InGaZnO₄ (amorphous), O atom (bonded to 3 In; 3.24 Å from the defect) at interstitial H (charge +1; as a hydroxyl; nearest metals In at 2.6 Å, In at 2.6 Å, In at 2.8 Å, Ga at 3.3 Å and In at 3.3 Å) by HSE06 on r2SCAN geometries (remark: such values missed their lab check; a learned potential made the glass) => ¹⁷O quadrupolar coupling constant C_Q 5.13 MHz
dried amorphous SiO₂ with 1.4 × 10¹⁴ free OH/cm² and strained, exposed surface Si, inhibitor layer of (dimethylamino)trimethylsilane (bound by SiMe3(NMe2) → SiC3H9* + C2H6N*, opening a bond of the surface), 1.45 nm² of surface per supercell by optB88-vdW//r2SCAN+rVV10 (remark: r2SCAN+rVV10 missed its lab check on layers' densities and losses; one more molecule would fit; one patch of a glass that a learned potential made; the slab has a lower form) => saturation coverage θ_sat (filled until no sites remain or further molecules gain over 1.0 eV less than the first) 0.7 molecules per nm²